{"formula": "dissociation of adsorbed CH2C into adsorbed CHC and H on the Al/Ir-terminated IrAl(110) surface", "xc": "rev-vdW-DF2", "remark": "not checked against measurements", "reaction energy (each species adsorbed separately) [eV]": -0.04}
{"formula": "sapphire (alumina)", "case": "Al monovacancy, charge +3, spin 2, about C1 symmetry, nucleus: O with 3 Al at 1.84 to 1.94 Å, 2.73 Å from the atom with the most spin", "xc": "DD-PBE0 on HSE06 geometries", "remark": "a lower, rearranged state exists; the state is in doubt; the ground state is unsure", "isotropic ¹⁷O hyperfine coupling a [MHz]": -14.4, "axial ¹⁷O hyperfine coupling b (A∥ = a + 2b) [MHz]": -29.0, "quadrupole coupling eQVzz/h of ¹⁷O [MHz]": -11.6, "net spin on the atom (in its Voronoi cell) [electrons]": 0.730}
{"formula": "monoclinic HfO2", "sg": "P21/c", "case": "Si on Hf's site next to interstitial N, charge +3, atom: N with 3 O at 1.37 to 1.44 Å, 1 Si at 1.87 Å and 1 Hf at 2.76 Å, part of the defect", "xc": "r²SCAN ΔSCF", "remark": "such values missed their lab check", "core-level N 1s binding-energy shift (relative to N on O's site at charge -1) [eV]": 10.59, "initial-state part of the N 1s shift (relative to N on O's site at charge -1) [eV]": 9.87, "final-state (screening) part of the N 1s shift (relative to N on O's site at charge -1) [eV]": 0.72}
{"formula": "loss of F⁻ from NbF5 on gas-phase electron attachment to leave neutral NbF4", "xc": "B2GP-PLYP-D3(BJ)//ωB97X-D3(BJ)", "remark": "not checked against measurements", "thermochemical threshold energy at 0 K [eV]": 1.95}
{"formula": "gas-phase ion-pair formation e⁻ + AsH(tBu) → AsH⁻ + tBu⁺ + e⁻", "xc": "r²SCAN-D4//ωB97X-D3(BJ)", "remark": "not checked against measurements", "thermochemical threshold energy at 0 K [eV]": 7.75}
{"formula": "gas-phase dissociative electron attachment e⁻ + SnHMe → SnH + CH3⁻", "xc": "CCSD(T)//ωB97X-D3(BJ)", "remark": "not checked against measurements", "thermochemical threshold energy at 0 K [eV]": 2.25}
{"formula": "reaction TiCp(NH)* → TiCpN* + H* on N/Ti-terminated TiN(100)", "xc": "r²SCAN+rVV10//rev-vdW-DF2", "remark": "this method puts whole depositions too far uphill", "reaction energy (each species adsorbed separately) [eV]": 0.90}
{"formula": "amorphous InGaZnO4 surface bearing 6.9 OH groups per nm²", "case": "reaction MoO2Cl2 → MoO2Cl* + Cl*, 1.16 nm² supercell, gas pressure 10 Pa", "xc": "transition-state theory on ωB97M-V//r²SCAN+rVV10", "remark": "r2SCAN+rVV10 missed its lab check on sticking probabilities; no saddle was found; one patch of a glass that a learned potential made; the adsorbed molecule has a nearly broken bond; the slab has a lower form", "log10 of the forward rate per site in s⁻¹, ignoring the reverse reaction (250 °C)": 4.2}